DFT results

With r2SCAN+rVV10, we obtain for tetragonal ZnLa3N (P4/mbm) a real part of the dielectric constant at a wavelength of 633 nm of -5.1 and an imaginary relative permittivity (2nk) at 633 nm of 17. Calculations on tetragonal IrHf2N2 (I4/mmm) with r2SCAN yield a real part of the dielectric constant at a wavelength of 633 nm of 5.5 and an imaginary relative permittivity (2nk) at 633 nm of 5.2. Calculations on ZnIn2Ga9 (P4/mmm) with r2SCAN yield a real part of the dielectric constant at a wavelength of 633 nm of -43 and an imaginary relative permittivity (2nk) at 633 nm of 27. With r2SCAN+rVV10, we obtain for hexagonal NbSnTe2 (P-6m2) a real part of the dielectric constant at a wavelength of 633 nm of 6.4 and an imaginary relative permittivity (2nk) at 633 nm of 15.